Simulation summary

When TaW4MoAs6 [P3m1] (-0.8% uniaxial strain along [0001]) is calculated with v2-sregTM, the computed band gap is 0.00 eV. We ran PBEsol on orthorhombic CuTbC₂ [Amm2, orthorhombic] and found that its net magnetic moment is 1.44 μB/atom. We ran HSE06 on As<sub>4</sub>Ga<sub>2</sub>MgSi [C2] and found that its computed band gap is 1.31 eV. When WC-type zirconium monotelluride is calculated with WC (remark: doubtful), the mean Fermi velocity is 2.648 10⁵ m/s. When N<sub>4</sub>Sc<sub>2</sub>Ti<sub>3</sub> [P-3m1] is calculated with PBEsol, the reflectance at 589 nm is 33.24 %, the refractive index at 589 nm is 2.084, the extinction coefficient at 589 nm is 1.725, the refractive index at 193 nm is 2.140 and the extinction coefficient at 193 nm is 1.741. We ran r2SCAN on AlCuNb [Imma] (with the lattice vectors of ZrCuAl) and found that its bulk modulus is 100 GPa. We ran PBEsol on CmPt<sub>2</sub> [Fd-3m] (+1% [111] uniaxial strain) and found that its lattice constant a is 7.642 Å, its density is 18.97 g/cm³, its mean distance to the nearest neighbour is 2.850 Å, its shortest distance from Pt to its first shell of neighbours is 2.690 Å, its longest distance from Pt to its first shell of neighbours is 2.713 Å and its mean transverse strain is -0.258 %. We ran PBEsol on Ca<sub>3</sub>Ga<sub>2</sub>O<sub>6</sub> [I4/mmm] (+2% [100] uniaxial strain) and found that its onset of strong absorption (10 per μm) is 4.387 eV, its reflectance at 589 nm is 13.38 %, its refractive index at 589 nm is 2.153, its extinction coefficient at 589 nm is 0.000, its refractive index at 193 nm is 2.625 and its extinction coefficient at 193 nm is 0.839.